Task: estimate the r2SCAN result for a sheet of NbWTe4 (+2% uniaxial strain in its plane, at right angles to a shortest lattice vector).
Answer: vacuum work function 5.06 eV

Task: estimate the PBEsol result for a sheet of WTeO6 (remark: doubtful).
Answer: vacuum work function 8.65 eV

Task: estimate the PBEsol result for a sheet of ZrSnSe4 (+1% biaxial strain in its plane).
Answer: vacuum work function 5.94 eV

Q: What does PBEsol give for a sheet of HfZrS2Te2 (+1.5% in-plane uniaxial strain perpendicular to the shortest lattice vector)?
A: The vacuum work function is 5.07 eV.

Q: What does PBEsol give for a sheet of Nb2S3Te (remark: doubtful)?
A: The vacuum work function is 5.75 eV.

Q: What does r2SCAN+rVV10 give for a sheet of NbMoS4?
A: The vacuum work function is 6.20 eV.

Task: estimate the rev-vdW-DF2 result for a sheet of CrAsS4.
Answer: vacuum work function 5.97 eV

Q: What does HSE06 give for a sheet of TaMoS2Se2 (+2% uniaxial strain along the shortest lattice vector) (remark: doubtful)?
A: The vacuum work function is 6.05 eV.

Q: What does LDA give for a sheet of GeSeTe (constrained to the PtSeTe lattice) (remark: doubtful: a control may not isolate what it is meant to, or may not be quite as described)?
A: The vacuum work function is 5.43 eV.

Q: What does PBEsol give for a sheet of ZrSnSSe3 (+2% in-plane uniaxial strain perpendicular to the shortest lattice vector) (remark: doubtful)?
A: The vacuum work function is 5.86 eV.

Q: What does r2SCAN give for a sheet of TaS2 (-1.2% in-plane uniaxial strain perpendicular to the shortest lattice vector)?
A: The vacuum work function is 6.05 eV.

Task: estimate the optB88-vdW result for a sheet of NbMoTe4.
Answer: vacuum work function 5.09 eV

Task: estimate the PBEsol result for a sheet of HfZrTaS6 (in-plane εxx = εyy = +1.2%) (remark: doubtful).
Answer: vacuum work function 5.29 eV

Task: estimate the LDA result for a sheet of GeInGaTe4 (remark: doubtful).
Answer: vacuum work function 5.35 eV

Task: estimate the r2SCAN result for a sheet of SnGeTe4.
Answer: vacuum work function 5.27 eV

Q: What does LDA give for a sheet of MgC12?
A: The vacuum work function is 3.68 eV.